Calculated properties

With r2SCAN molecular dynamics, we obtain for the recoil ejection of H from the surface of Si(100)(2×1) with H–Si–Si–H dimers after taking up 5.1 × 10¹⁴ HF/cm² (one trajectory with 4.345 eV imparted along the outward normal to the topmost atom, H, held to the surface by 1 H-Si bond, 1.18 nm² surface cell at 0 K) a restoring force on H at 1.93 fs of 2.73 eV/Å, a restoring force on H at 4.25 fs of 2.80 eV/Å, a restoring force on H at 7.39 fs of 1.34 eV/Å, a restoring force on H at 12.28 fs of 0.57 eV/Å and a restoring force on H at 18.38 fs of 0.21 eV/Å.